DFT results

## wurtzite MgO (space group P63mc)
DFT-PBEsol results
E_form: -2.67 eV/atom
experiment: MgO (Fm-3m): formation enthalpy = -601.7 kJ/mol (298 K, coarse-crystalline)

## Ti4Al2CO (space group P-3m1)
DFT-PBEsol results
E_form: -1.16 eV/atom

## Ni2Dy9As4 (space group P4/mbm, no. 127)
DFT-PBE results
E_form: -0.89 eV/atom

## Ge2WO5 (space group C2/m, no. 12)
DFT-r2SCAN results
remark: doubtful: it includes the strain energy of another functional's geometry
E_form: -1.63 eV/atom

## VZrSe2Te2 (space group Pm, no. 6)
PBE+D3(BJ) results
E_form: -0.77 eV/atom

## Al7P4As3 (space group R3m, no. 160), 43% unlike-species pairs, R3m ordering
DFT-PBE results
E_form: -0.56 eV/atom

## Zn5CuO6 (space group P3m1, no. 156)
MACE-MPA-0 (machine-learned potential) results
E_form: -1.39 eV/atom

## TiPbS3 (space group Amm2, no. 38)
DFT (LDA) results
E_form: -1.06 eV/atom

## In4PBiSb2 (space group Pmm2, no. 25)
PET-OMat-S (machine-learned potential) results
E_form: -0.07 eV/atom

## Zr2SrBaO6 (space group Cmmm, no. 65)
DFT-PBE results
E_form: -3.27 eV/atom

## AlZr2C MAX phase
SevenNet-0 (machine-learned potential) results
E_form: -0.68 eV/atom

## Nb5Te4 (space group I4/m, no. 87)
DFT-PBEsol results
E_form: -0.42 eV/atom